compound & symmetry & system & functional & remark & result \\
\hline
W$_3$MoO$_{12}$ & I4mm & +1.5% biaxial strain in the (100) plane, other dimensions held & GGA-PBEsol & doubtful & directional harmonic mean hole mass ⟨1/m$_h$*⟩⁻¹ 1.814 m₀ \\
AlB3N4 & Imm2 & at 3 GPa & PBE+D3(BJ) & doubtful & directional harmonic mean hole mass ⟨1/m$_h$*⟩⁻¹ 1.165 m₀ \\
Li$_2$PbGeS$_4$ & I$\bar{4}$ & -3% biaxial strain in the (001) plane, other dimensions held & GGA-PBEsol & - & directional harmonic mean hole mass ⟨1/m$_h$*⟩⁻¹ 0.912 m₀; average in-plane stress (σ$_{xx}$ + σ$_{yy}$)/2 (tensile > 0) -2.429 GPa \\
delafossite CuRhO$_2$ & - & - & GGA-PBEsol & - & directional harmonic mean hole mass ⟨1/m$_h$*⟩⁻¹ 1.966 m₀ \\